Formula & System & Method & Remark & Result \\
\hline
amorphous InGaZnO4 of low density (5.53 g/cm³) & O atom (bonded to 2 In and 1 Ga at 1.85 to 2.12 Å), defect-free, quenched sample 1 & r2SCAN meta-GGA & such values missed their lab check; a learned potential made the glass & nuclear quadrupole coupling constant C_Q of ¹⁷O 6.46 MHz; η (EFG) 0.07 \\
amorphous In-Ga-Zn oxide (In:Ga:Zn = 2:1:1) & O atom (bonded to 3 In and 1 Ga; to 2 In and 1 Ga without the defect; 3.37 Å from the defect) at an O vacancy holding one H (charge -1; as H on metal; the missing O was bonded to 1 In, 1 Ga and 1 Zn; nearest metals In at 2.2 Å, In at 2.6 Å, Ga at 3.3 Å, Zn at 3.6 Å and Ga at 3.8 Å) & HSE06 on r2SCAN geometries & such values missed their lab check; a learned potential made the glass; it may ionize in a larger cell; metals trap two of the electrons, and in HSE06 such forms are almost never as stable as charge +1; includes a lasting rearrangement of the glass & nuclear quadrupole coupling constant C_Q of ¹⁷O -3.51 MHz \\
amorphous In-Ga-Zn oxide (In:Ga:Zn = 5:1:6) & O atom (bonded to 1 Ga and 3 Zn; 2.92 Å from the defect) at interstitial H (charge +1; as a hydroxyl; nearest metals Zn at 2.6 Å, Zn at 2.6 Å, In at 2.6 Å, Zn at 2.8 Å and Zn at 2.8 Å) & HSE06 on r2SCAN geometries & such values missed their lab check; a learned potential made the glass; includes a lasting rearrangement of the glass & nuclear quadrupole coupling constant C_Q of ¹⁷O -2.87 MHz \\
In-Ga-Zn oxide (amorphous, 4:1:1 metal atomic ratio) & O atom (bonded to 2 In, 1 Ga and 1 Zn at 1.89 to 2.40 Å), sample 3, generated by quenching, no defect introduced & HSE06 on r2SCAN geometries & such values missed their lab check; a learned potential made the glass & nuclear quadrupole coupling constant C_Q of ¹⁷O 2.12 MHz \\
amorphous In-Ga-Zn oxide (In:Ga:Zn = 3:1:1) & O atom (bonded to 3 In and 1 Zn; 3.09 Å from the defect) at an O vacancy holding two H (charge 0; as two H on metals; the missing O was bonded to 3 In; nearest metals In at 2.0 Å, In at 2.2 Å, In at 2.5 Å, Zn at 2.6 Å and In at 3.6 Å) & r2SCAN meta-GGA & such values missed their lab check; a learned potential made the glass; the sign means little, as η is near 1 & nuclear quadrupole coupling constant C_Q of ¹⁷O 1.91 MHz; η (EFG) 0.91 \\
non-crystalline In-Zn oxide of metal composition In:Zn = 2:1 & O atom (bonded to 2 In and 2 Zn; 3.55 Å from the defect) at an O vacancy holding one H (charge +1; as H on metal; the missing O was bonded to 2 In and 2 Zn; nearest metals In at 2.1 Å, Zn at 2.2 Å, Zn at 2.6 Å, In at 2.6 Å and Zn at 3.3 Å) & r2SCAN meta-GGA & such values missed their lab check; a learned potential made the glass & nuclear quadrupole coupling constant C_Q of ¹⁷O 2.79 MHz; η (EFG) 0.08 \\
amorphous In-Ga-Zn oxide (In:Ga:Zn = 1:4:1) & O atom (bonded to 3 Ga; 2.45 Å from the defect) at an O vacancy holding one H (charge -1; as H on metal; the missing O was bonded to 3 Ga; nearest metals Ga at 1.5 Å, Ga at 1.6 Å, Ga at 2.1 Å, Ga at 2.7 Å and Ga at 3.4 Å) & LAK on r2SCAN geometries & such values missed their lab check; a learned potential made the glass; metals trap two of the electrons, and in HSE06 such forms are almost never as stable as charge +1 & nuclear quadrupole coupling constant C_Q of ¹⁷O 5.25 MHz \\
In-Ga-Zn oxide (amorphous, 4:2:3 metal atomic ratio) & O atom (bonded to 4 In at 2.13 to 2.39 Å), sample 3, generated by quenching, no defect introduced & r2SCAN meta-GGA & such values missed their lab check; a learned potential made the glass & nuclear quadrupole coupling constant C_Q of ¹⁷O 3.20 MHz; η (EFG) 0.41 \\
amorphous In-Ga-Zn oxide (In:Ga:Zn = 3:1:2) & O atom (bonded to 1 In and 3 Zn at 1.95 to 2.25 Å), defect-free, quenched sample 1 & HSE06 on r2SCAN geometries & such values missed their lab check; a learned potential made the glass & nuclear quadrupole coupling constant C_Q of ¹⁷O 1.55 MHz \\
In-Ga-Zn oxide (amorphous, 1:1:4 metal atomic ratio) & O atom (bonded to 1 In and 3 Zn; 3.71 Å from the defect) at interstitial H (charge +1; as a hydroxyl; nearest metals Zn at 2.3 Å, Zn at 2.5 Å, Zn at 2.5 Å, In at 2.6 Å and Ga at 2.7 Å) & r2SCAN meta-GGA & such values missed their lab check; a learned potential made the glass & nuclear quadrupole coupling constant C_Q of ¹⁷O 3.09 MHz; η (EFG) 0.72 \\
non-crystalline In-Ga oxide of metal composition In:Ga = 3:1 & O atom (bonded to 3 Ga at 1.85 to 2.14 Å), sample 4, generated by quenching, no defect introduced & LAK on r2SCAN geometries & such values missed their lab check; a learned potential made the glass & nuclear quadrupole coupling constant C_Q of ¹⁷O 3.70 MHz \\
non-crystalline In-Ga oxide of metal composition In:Ga = 2:1 & O atom (bonded to 2 In and 1 Ga; 3.38 Å from the defect) at an O vacancy (charge 0; the missing O was bonded to 1 In and 2 Ga; nearest metals In at 1.7 Å, Ga at 1.8 Å, Ga at 2.5 Å, Ga at 3.3 Å and In at 3.4 Å) & LAK on r2SCAN geometries & such values missed their lab check; a learned potential made the glass; includes a lasting rearrangement of the glass & nuclear quadrupole coupling constant C_Q of ¹⁷O 3.44 MHz \\
non-crystalline In-Zn oxide of metal composition In:Zn = 1:2 & O atom (bonded to 1 In and 3 Zn; 3.41 Å from the defect) at interstitial H (charge +1; as a hydroxyl; nearest metals Zn at 2.4 Å, Zn at 2.6 Å, Zn at 2.6 Å, In at 2.7 Å and Zn at 2.8 Å) & r2SCAN meta-GGA & such values missed their lab check; a learned potential made the glass & nuclear quadrupole coupling constant C_Q of ¹⁷O -1.35 MHz; η (EFG) 0.48 \\
non-crystalline In-Ga oxide of metal composition In:Ga = 1:2 & O atom (bonded to 3 In and 1 Ga at 2.10 to 2.23 Å), sample 1, generated by quenching, no defect introduced & r2SCAN meta-GGA & such values missed their lab check; a learned potential made the glass & nuclear quadrupole coupling constant C_Q of ¹⁷O -1.73 MHz; η (EFG) 0.46 \\
In-Ga-Zn oxide (amorphous, 1:2:1 metal atomic ratio) & O atom (bonded to 3 Ga; 2.58 Å from the defect) at an O vacancy holding two H (charge +2; as one H on metal and a hydroxyl; the missing O was bonded to 2 In, 1 Ga and 1 Zn; nearest metals Zn at 2.0 Å, Ga at 2.1 Å, In at 2.5 Å, In at 2.9 Å and Ga at 3.2 Å) & LAK on r2SCAN geometries & such values missed their lab check; a learned potential made the glass & nuclear quadrupole coupling constant C_Q of ¹⁷O 4.98 MHz \\
non-crystalline In-Zn oxide of metal composition In:Zn = 1:3 & O atom (bonded to 3 Zn; 2.72 Å from the defect) at interstitial H (charge +1; as a hydroxyl; nearest metals Zn at 2.3 Å, In at 2.7 Å, Zn at 2.7 Å, Zn at 2.8 Å and In at 2.8 Å) & r2SCAN meta-GGA & such values missed their lab check; a learned potential made the glass & nuclear quadrupole coupling constant C_Q of ¹⁷O 4.07 MHz; η (EFG) 0.79 \\